harmonic transition-state theory on RPBE//rev-vdW-DF2 run on the reaction Ni(tmeda)Cl2* → Ni(tmeda)Cl* + Cl* on Ni/Si-terminated NiSi(111) precovered with 3.9 I per nm², 1.54 nm² cell, tmeda: tetramethylethylenediamine (remark: may be too fast, as any rise to the separated fragments isn't counted; may be bound too weakly, as this method favours another spin; the reactant is unbound in this method, so this means little) finished: log₁₀ of the forward rate constant kf (s⁻¹) at 200 °C = 9.7, log₁₀ of the forward rate constant kf (s⁻¹) at 300 °C = 10.2, log₁₀ of the forward rate constant kf (s⁻¹) at 400 °C = 10.5
HSE06 on r2SCAN+rVV10 geometries run on bilayer of α-In2Se3-type In2Te3 (fourfold side down) in AbBcA CaAbC stacking, stacking listed bottom to top, anions in uppercase (remark: not checked against measurements; a layer's own planes slip at some shifts, so it may keep its form only by symmetry) finished: theoretical bandgap energy = 0.3 eV
r2SCAN+rVV10 run on Ca/Mo co-substituted Pca2₁ HfO2 (Ca on 3.12% of cation sites, Mo on 3.12% of cation sites), stress-free, Hf30CaMoO64 SQS supercell, one configuration (remark: not checked against measurements) finished: average high-frequency dielectric constant ε∞ = 4.85
rev-vdW-DF2//r2SCAN+rVV10 run on originally adsorbate-free Si(111) in the (2×2) adatom/rest-atom reconstruction, with 7.8 I nm⁻² added by adsorption, removal of one surface atom as SiI2(g), A = 1.53 nm² per surface cell (remark: not checked against measurements; a rebuilt layer, which a real surface needn't reach; an upper bound) finished: lowest removal energy found among the sites, with any ligands supplied by the surface = 1.95 eV
HSE06 ΔSCF on r2SCAN+rVV10 geometries run on Si0.5Ge0.5(100)-(2×1):Cl with one Cl per dimer atom, surface Cl atom (bonded to Mo of the adsorbate; 0.8 Å below the adsorbate-free surface's top heavy atom) beside reacted MoO2Cl2 (turned into Cl3MoO2 (with Cl from the slab, on Si)), adsorbed at an areal density of 0.82/nm² (remark: its lab check passed, but had no case like this; one random arrangement of the alloy; other products may be lower; less sure, as electrons probably drifted into a level that the hole pulls down) finished: BE(Cl 2p3/2) relative to E_vac of the surface prior to adsorption (single-line experimental calibration) = 204.18 eV
HSE06 ΔSCF on r2SCAN+rVV10 geometries run on α-cristobalite SiO2(101) slab with single (Q3) silanols at a coverage of 4.9 nm⁻², N atom (in C10H26MoN3O; bonded to H, C and Mo) of the adsorbed product of the step O-Mo(NtBu)2(NMe2)* + H2O → O-Mo(NtBu)(NHtBu)(NMe2)(OH)* (earlier: Mo(NtBu)2(NMe2)2 binds at O-H and loses NMe2 as HNMe2), adsorbed at an areal density of 0.61/nm² (remark: its lab check passed, but had no case like this; the product may have lower forms) finished: BE(N 1s) relative to E_vac of the surface prior to adsorption (single-line experimental calibration) = 403.82 eV
G0W0@ωB97X-D3(BJ)//ωB97X-D3(BJ) run on gaseous Fe(CO)3(NCMe), name: (acetonitrile)tricarbonyliron (remark: not checked against measurements) finished: ionisation energy of occupied level 13, counted from the highest, degenerate levels grouped = 17.8 eV, ionisation energy of occupied level 14, counted from the highest, degenerate levels grouped = 18.4 eV, ionisation energy of occupied level 15, counted from the highest, degenerate levels grouped = 18.5 eV, ionisation energy of occupied level 16, counted from the highest, degenerate levels grouped = 26.1 eV, ionisation energy of occupied level 17, counted from the highest, degenerate levels grouped = 30.1 eV, ionisation energy of occupied level 18, counted from the highest, degenerate levels grouped = 33.6 eV
r2SCAN ΔSCF on r2SCAN+rVV10 geometries run on pristine monoclinic HfO2(001), N atom (bonded to 2 C and Si, and to Hf of the surface) of intact adsorbed SiMe3(NMe2), adsorbed at an areal density of 0.95/nm² (remark: not checked against measurements; the surface is metastable, as it has a lower form; a bond of the surface opens) finished: binding-energy offset of the N 1s XPS peak from that of N bonded to 2 C and one Si in gas-phase N-(trimethylsilyl)dimethylamine = 1.28 eV, N 1s XPS binding energy shift due to initial-state effects, relative to N attached to 2 C and Si in N-(trimethylsilyl)dimethylamine (TMSDMA) vapor = 2.68 eV, final-state component of the N 1s CLS vs N bonded to 2 C and Si in Me3SiNMe2(g) = -1.40 eV
r2SCAN+rVV10 run on CdMg3Te4 [#215], Ag in an interstitial position, ordered alloy (remark: the guest may have taken a host atom's site) finished: net atomic charge of Ag from Bader analysis, defect charge state -1 = 0.11 e
HSE06 ΔSCF on r2SCAN geometries run on amorphous gallium zinc oxide with an atomic Ga:Zn ratio of 1:1, O atom (neighbours Ga at 1.88 Å (which has 5 O), Ga at 1.89 Å (4 O), Zn at 1.95 Å (5 O), Zn at 2.47 Å (5 O)), defect-free, melt-quenched sample 7 (remark: not checked against measurements; a learned potential made the glass) finished: oxygen 1s core-level binding energy minus its mean value in the film without defects = -0.40 eV
DLPNO-CCSD(T)/CBS//B3LYP-D4 plus ωB97M-V/SMD solvation run on the aqueous reaction H14F2Si10 (SMILES F[Si]1(F)[SiH]2[SiH2][SiH]3[SiH2][SiH]([SiH2]2)[SiH2][SiH]1[SiH2]3) + S(O)2(OH)(OOH) → H14F2OSi10 (SMILES F[Si]1(F)O[SiH]2[SiH2][SiH]3[SiH2][SiH]([SiH2]2)[SiH2][SiH]1[SiH2]3) + H2SO4, undissociated molecules at 1 mol/L in pure water, no explicit solvent (remark: checked against only a few measurements) finished: ΔG_rxn at 25 °C = -546.1 kJ/mol
HISS run on fluorine incorporated in place of oxygen in the amorphous InGaZnO4 network, O site with initial bond lengths O–Ga = 1.86 and 1.90 Å, O–Zn = 2.06 Å, O–In = 2.29 Å (remark: a learned potential made the glass; not checked against measurements; one site in one model) finished: Fermi level, counted upwards from the conduction band minimum, at which the ion takes two electrons and parts into a neutral O vacancy and a distant ion (charge +1) = 0.27 eV
RPBE run on Ag(111)-supported Re4 cluster, prior to any reaction with the substrate (remark: the same calculation in r2SCAN+rVV10 missed its lab check) finished: energy of the heaped or upright form relative to the flat-lying form = 0.49 eV
PBEsol ΔSCF on r2SCAN+rVV10 geometries run on clean Ir(111), Co atom (in C2CoNO3; bonded to 2 C and N, and to 2 Ir of the surface) of reacted Co(CO)3(NO) (split into C2CoNO3 (on Ir) and CO (on Ir)), adsorbed at an areal density of 0.98/nm² (remark: not checked against measurements; other products may be lower; less sure for a transition metal in a compound) finished: EB(Co 2p3/2) + φ(adsorbate-free surface) − EB(Co 2p3/2 of gaseous Co(CO)3(NO), site bonded to N and 3 C) = -3.10 eV
r²SCAN run on Ge on Si's site with added H near the interface of nitrided SiO2 on the polar faces of 4H-SiC, interface 1 of nitrided SiO2 on Si-face 4H-SiC (0001), 3.2 Å into the 4H-SiC (remark: one site in one model; a metastable level in HSE06; the same calculation in HSE06 missed its lab check) finished: +1/0 CTL referenced to the 4H-SiC VBM = 1.73 eV, 0/-1 CTL referenced to the 4H-SiC VBM = 1.58 eV
DD-r2SCAN run on CuAu-I ordered GaInAs2, Be substituting for Ga, ordered alloy, lowest-energy configuration for each charge state (remark: not checked against measurements) finished: relaxation volume for q = -1, EF at the VBM = -13.6 Å3, relaxation volume at charge -1, Fermi level at the bottom of the conduction band = -29.5 Å3, strain derivative of the defect formation energy, dE_f/dε, for biaxial tension in the (001) plane, q = -1, EF at the VBM = 93 meV/%, strain derivative of the defect formation energy, dE_f/dε, for uniaxial tensile stress along [100] (tetragonal cell axes), q = -1, EF at the VBM = 46 meV/%
HSE06 on r2SCAN+rVV10 geometries run on antipolar orthorhombic (Pbca) Hf0.5Zr0.5O2 with C on 3.12% of the anion sites and compensating vacancies on 3.12% of the O sites, stress-free, one quasi-random Hf16Zr16C2O60 cell (remark: not checked against measurements) finished: top of the occupied states relative to that of the polar Pca2_1 phase, anion-aligned = 0.04 eV, ΔE_CBM vs polar Pca21 phase (anion alignment) = -0.02 eV
r2SCAN+rVV10 run on β-Si3N4(0001) with 6.0 NH2 and 6.0 NH per nm², etch step (*N)2(*NH)Si(CF3) + HF(g) → (*N)2(*NH)SiF + CHF3(g) (HF replacing CF3), 1.50 nm² cell finished: vacuum-aligned HOMO level of the starting slab = -4.63 eV, vacuum-referenced lowest unoccupied eigenvalue of the slab prior to the step = -0.63 eV, change in surface-normal dipole per cell at the TS vs. the pre-reaction surface (outward positive) = -0.62 e Å
optB86b-vdW on r2SCAN geometries run on tantalum nitride [#189], dissolved Cr, chemical-potential range limited by precipitation of the pure elements or by vacancies forming spontaneously, without other compounds as competing phases (remark: not checked against measurements; may not be converged with the cell's size; this route is in doubt) finished: Q_int (equilibrium, Ta-rich, from the most stable site) = 6.75 eV, Q_int (equilibrium, N-rich, from the most stable site) = 9.44 eV
r2SCAN ΔSCF on r2SCAN+rVV10 geometries run on bare C54-phase TiSi2(001), surface Si atom (bonded to Si and 4 Ti, and to Ta of the adsorbate; level with the adsorbate-free surface's top heavy atom) beside intact adsorbed Ta(NtBu)(NEt2)3, adsorbed at an areal density of 0.64/nm² (remark: its lab check passed, but had no case like this; the thin slab distorts; the surface is metastable, as it has a lower form; partly dissociated, with a bond stretched by over 18%; at best metastable, as a reacted form is lower; a bond of the surface opens) finished: BE(Si 2p3/2) relative to the Fermi edge with single-line experimental calibration = 98.94 eV, Si 2p3/2 chemical shift referenced to the substrate's own Si 2p3/2 line = -0.03 eV, initial-state contribution to the substrate-referenced silicon 2p3/2 binding-energy shift = 0.07 eV, final-state contribution to the Si 2p3/2 core-level shift relative to the substrate peak = -0.10 eV
optB88-vdW//rev-vdW-DF2 run on the reaction Cu(P(CH3)3)(Cp)* → Cu(cyclo[CCHCHCHCH])(P(CH3)3)* + H* on Al/Cu-terminated θ-CuAl2(101) (remark: this method puts whole depositions too far uphill; a bond is so stretched that an adsorbate may be little more than its pieces) finished: reaction energy with each species adsorbed separately = -0.07 eV
r2SCAN with semicore states run on non-crystalline In–Ga–Zn oxide with [In]:[Ga]:[Zn] = 2:1:3, In atom (bonded to 6 O at 2.12 to 2.38 Å), defect-free, melt-quenched sample 6 (remark: such values missed their lab check, which had only other elements; a learned potential made the glass) finished: ¹¹⁵In quadrupolar coupling constant C_Q = 197 MHz
GGA-PBEsol run on ZrO2:V,N (antipolar Pbca, V = 6.25% of cations, N = 3.12% of anions), stress-free, Zr30V2O62N2 SQS supercell, one configuration (remark: not checked against measurements) finished: minimum pseudocubic lattice parameter = 5.003 angstrom, intermediate pseudocubic lattice parameter = 5.059 angstrom, maximum pseudocubic lattice parameter = 5.230 angstrom
B3LYP-D4/C-PCM run on first transition state in the aqueous cleavage of the Si-O bond of Si(OH)2-O in the ring Si(OH)2O(SiH2O)3 (a cluster model of SiO2) by water (helped by NH3), 3 further explicit waters, etchant at 1 mol/L, associative path; at this point: Si-O forms and H transfer finished: Si–O_LG distance (LG: leaving group) = 1.725 angstrom, imaginary frequency magnitude = 498 cm^-1, Si···O distance for the bond being formed = 1.943 angstrom, ∠(incoming group···central atom–leaving group) = 178 °
HISS run on Ge dangling bond (backed by three Ge) with added NH2 near the GeO2/Ge(001) interface, Ge side of interface 1, d = 0.8 Å (remark: one site in one model; the site was built around H, so may be tight; a lower structure may be missing; not checked against measurements) finished: binding energy (positive if bound) relative to a free NH2 radical, charge 0 before and after = 2.77 eV, Eb (positive = bound) vs. free NH2 radical, EF = E_VBM of Ge = 2.77 eV, binding energy of NH2 relative to the free radical (positive = bound), Fermi energy at the Ge gap centre = 2.62 eV, energy released on binding a free NH2 radical, Fermi level at the conduction band minimum of Ge = 2.15 eV
HSE run on cubic Y2O3 [Ia-3], Ge on Y's site next to Ge on Y's site, in its lowest form at each charge (remark: not checked against measurements) finished: defect relaxation volume for q = 0 = -5.0 Å3, minimum dE_f/dε over defect orientations for biaxial tensile strain in the (001) plane, charge state 0 = 23 meV/%, largest (most positive or least negative) strain derivative of the formation energy among defect orientations, (001) biaxial tension, q = 0 = 66 meV/%, minimum ∂E_form/∂ε over orientations, uniaxial tension along [110] with lateral relaxation, charge state 0 = -10 meV/%, rate of change of the formation energy with uniaxial-stress tensile strain along [110], q = 0, highest value over orientations = 53 meV/%
RPBE//r2SCAN+rVV10 run on fluorinated wurtzite ZnO (10-10) surface with an F coverage of 11.9 nm⁻², ligand transfer F* + HfCl4 → Cl* + HfFCl3, which hands Cl to a top Zn atom (originally bonded to 4 F and 1 O), A = 1.34 nm² per surface cell (remark: not checked against measurements; the surface is metastable, as it has a lower form) finished: adsorption energy before reaction (negative if bound) = -0.33 eV, ΔEr from isolated reactants to desorbed products = -0.65 eV, reaction energy before product desorption, relative to the separated reactants = 0.26 eV, product desorption energy = -0.91 eV
r2SCAN with semicore states run on amorphous indium gallium oxide with an atomic In:Ga ratio of 2:1, O atom (bonded to 3 In at 2.05 to 2.18 Å), defect-free, melt-quenched sample 6 (remark: such values missed their lab check; a learned potential made the glass) finished: C_Q (e²qQ/h) of ¹⁷O = 5.25 MHz
r2SCAN+rVV10 run on MoO2Cl2 adsorbed on bare 4H-SiC(11-20), adsorbed as the whole molecule, 0.93 per square nanometre (remark: partly dissociated, with a bond stretched by over 18%) finished: surface distortion energy = 1.71 eV, molecular deformation energy on adsorption = 4.21 eV, interaction energy (E_int) of the distorted fragments, adsorbate and surface = -11.05 eV, nonlocal vdW term of the adsorption energy = -0.52 eV, adsorption-induced change in zero-point energy = 0.05 eV, ω_max of the adsorbate (harmonic) = 831 cm^-1
harmonic transition-state theory on r2SCAN+rVV10//rev-vdW-DF2 run on reaction CH* → C* + H* on Si-terminated tetragonal WSi2(112) precovered with 4.8 F per nm², lateral cell area: 1.24 nm² (remark: the same calculation in rev-vdW-DF2 missed its lab check on clean surfaces' barriers; the surface itself rearranges) finished: log₁₀ of the forward rate constant kf (s⁻¹) at 200 °C = -5.6, log₁₀ of the forward rate constant kf (s⁻¹) at 300 °C = -2.2, log₁₀ of the forward rate constant kf (s⁻¹) at 400 °C = 0.1, log₁₀(k_−1/s⁻¹), reverse step, per site with θ = 1 for each reacting adsorbate, T = 300 °C = 7.2
RPBE on PBEsol geometries run on Nb [Im-3m], interstitial O at the 1/2⟨111⟩ edge dislocation, Burgers vector 1/2⟨111⟩, line along ⟨112⟩, glide plane (110), one defect per 8.0 Å of line (remark: the same calculation in r2SCAN missed its lab check in other metals) finished: binding energy to the dislocation (positive = attractive) = 0.22 eV
RPBE on rescaled r2SCAN geometries run on Al3Ni2 [#164], free-standing 1.2 nm thick (11-20) film, 6 atomic layers thick, [0001] transport direction, T = 300 K (remark: not checked against measurements) finished: width-normalised Sharvin conductance GSh/W = 8.82 G₀/nm, specific ballistic conductance Gb/A = 0.560 ×10¹⁵ S/m², ballistic conductance per unit area normalised by its bulk value = 1.25, (σ/τ)/(σ/τ)_bulk at equal constant τ = 0.996